DFT results

| Crystal | Case | Theory | Remark | ΔE vs. AbBcA BaCcB stacking [meV per unit cell] | Interlayer spacing d (between the facing atomic planes) [Å] |
|---|---|---|---|---|---|
| bilayer of α-In2Se3-type In2S3 (fourfold side up) on α-In2Se3-type In2S3 (fourfold side down) midway between AbBcA BaCcB and AbBcA CbAaC stacking | at +4% biaxial strain, sites lettered from the bottom, anions in capitals | r2SCAN+rVV10 | not checked against measurements | 30.05 | 3.051 |
| bilayer of α-In2Se3-type Al2Se3 (fourfold side up) on α-In2Se3-type Al2Se3 (fourfold side down) in AbBcA AcBbA stacking | sites lettered from the bottom, anions in capitals | r2SCAN+rVV10 | not checked against measurements | 68.39 | 3.937 |